Q: What does PBE give for the (110) surface of monteponite (cadmium oxide) (5.1 Å slab)?
A: The electron work function is 4.8 eV.

Q: What does r2SCAN+rVV10 give for ZrSn3S8 (C2/m) (remark: doubtful: it includes the strain energy of another functional's geometry)?
A: The heat of formation is -0.9 eV atom⁻¹.

Q: What does MEAM (force field) give for the (110) surface of face-centered cubic lithium metal (9.2 Å slab)?
A: The surface energy is 0.4 J m⁻².

Task: estimate the PBE+D3 result for the (11-20) surface of ordered Mg0.5Cd0.25Zn0.25O (P3m1) (6.6 Å slab).
Answer: electron affinity χ 4.0 eV